TiN(111), with a full layer of NH in the places of the next N, etch step *NH + HF(g) → F (on 1 Ti) + *NH-H (HF splitting its H-F bond), in-plane supercell area: 0.93 nm2
functional: r2SCAN+rVV10
Bader charge of the reacting Ti atom at the transition state: 2.06 e
Bader charge of the reacting N atom at the transition state: -1.41 e
Bader charge of the reacting F atom at the transition state: -0.80 e
Bader charge of the reacting H atom at the transition state: 0.41 e

hydroxylated anatase-phase TiO$_2$ (001), terminal OH site density 4.7 per nm², reaction OH* + MeOH → OMe* + H2O (surface group's replacement), 1.28 nm² simulation cell
functional: r2SCAN+rVV10
Bader charge of the reacting Ti atom at the transition state: 2.33 e
Bader charge of the reacting H atom at the transition state: 0.65 e